Calculated properties

According to r2SCAN, a two-dimensional crystal of GeBi2Te4 (R-3m, No. 166) (number of layers: 2) has an electron affinity of 4.14 eV.

At the rev-vdW-DF2 level, a two-dimensional crystal of 3R-MoSSe (number of layers: 3) (remark: doubtful) shows an electron affinity of 3.74 eV.

At the r²SCAN+D3(BJ) level, the (110) surface of SrCaSbI (P4/mmm) (6.6 Å film) shows an electron affinity of 2.82 eV.

At the HSE06@PBE level, the (11-20) surface of MgZnO2 (P3m1) (4.9 Å film) shows an electron affinity of 3.14 eV.

According to HSEsol, a two-dimensional crystal of platinum disulphide (P-3m1, No. 164) (number of layers: 3) has an electron affinity of 4.84 eV.

According to PBE+D3, a two-dimensional crystal of Ga2SeS (P6_3mc, No. 186) (number of layers: 2) (remark: doubtful) has an electron affinity of 3.39 eV.

In experiments on SrTiO3 (Pm-3m), the electron affinity is 3.9 eV. At the PBEsol level, antiferrodistortive strontium titanium trioxide (100) (5.5 Å thick film) shows an electron affinity of 2.40 eV.

According to r²SCAN+D3(BJ), zirconium titanate (100) (Pmma, No. 51) (3.9 Å thick film) has an electron affinity of 4.09 eV.

At the PBE level, the (11-20) surface of SrSnMoO6 (P312) (8.0 Å film) shows an electron affinity of 5.49 eV.

At the LDA level, the (110) surface of InAlN2 (I-42d) (4.9 Å film) shows an electron affinity of 4.57 eV.

At the PBEsol level, InGaAlAs3 (11-20) (P3m1, No. 156) (6.2 Å thick film) shows an electron affinity of 4.85 eV.

According to PBEsol, MgZn3O4 (11-20) (R3m, No. 160) (4.8 Å thick film) has an electron affinity of 3.93 eV.

According to PBE, Al3As2Sb (100) (Imm2, No. 44) (10.3 Å thick film) has an electron affinity of 4.48 eV.

According to r2SCAN, InGaNAs (11-20) (R3m, No. 160) (7.2 Å thick film) has an electron affinity of 4.47 eV.

At the r2SCAN level, the (11-20) surface of ScGa3C3 (P-6m2) (6.9 Å film) shows an electron affinity of 3.32 eV.

At the PBE level, niobium(III) nitride (110) (I4_1md, No. 109) (7.2 Å thick film) shows an electron affinity of 2.67 eV.

At the PBEsol level, a (11-20) slab of ScYN2 (around 8 Å in thickness) shows an electron affinity of 1.83 eV.

According to PBE+D4, silver hydrogen difluoride (10-10) (R-3m, No. 166) (5.6 Å thick film) has an electron affinity of 5.44 eV.

According to PBEsol, Nb2AsP (010) (Imm2, No. 44) (3.4 Å thick film) has an electron affinity of 4.86 eV.

According to PBE, a neutral oxygen vacancy in a sheet of hafnium(IV) oxide (periodic cell with 36 atoms) (remark: doubtful) has an electron affinity of 3.38 eV.

According to LDA, a two-dimensional crystal of scandium sesquitelluride (R-3m, No. 166) (1-layer) has an electron affinity of 5.04 eV.

At the HSE06@PBE level, CsTlClBr (110) (P4mm, No. 99) (13.7 Å thick film) shows an electron affinity of 1.68 eV.

Experiment gives SiO2 (amorphous) an electron affinity of 0.9 eV (298 K). At the HSE06@PBE level, α-quartz silicon(IV) oxide (0001) (P3_221, No. 154) (5.4 Å thick film) shows an electron affinity of 4.21 eV.

According to LDA, the (010) surface of SnGe3Se2Te2 (Cm) (4.1 Å film) has an electron affinity of 4.12 eV.

At the HSE06@PBE level, a two-dimensional crystal of P-aurous bromide (number of layers: 4) shows an electron affinity of 3.25 eV.

According to vdW-DF2, the (010) surface of TaVO5 (P21/m) (3.7 Å film) has an electron affinity of 5.20 eV.

At the PBE0@PBE level, hafnium(IV) sulfide (110) (I-42d, No. 122) (7.8 Å thick film) (remark: doubtful: the cells may differ in a second way, such as a distortion that only some of them made, so their differences needn't come from the stated change) shows an electron affinity of 4.08 eV.

At the PBE+D3(BJ) level, a (111) slab of strontium difluoride (~10 Å thick, outermost F replaced by Cl) shows an electron affinity of 3.20 eV.

According to LDA, Zn2SeTe (11-20) (P3m1, No. 156) (8.2 Å thick film) has an electron affinity of 3.75 eV.

According to LAK, the (11-20) surface of CaGaGeH (P3m1) (10.4 Å film) has an electron affinity of 3.60 eV.

At the PBE level, a sheet of SiGeC2 shows an electron affinity of 2.64 eV.

At the r2SCAN level, hafnium titanate (010) (Pc, No. 7) (9.9 Å thick film) shows an electron affinity of 4.13 eV.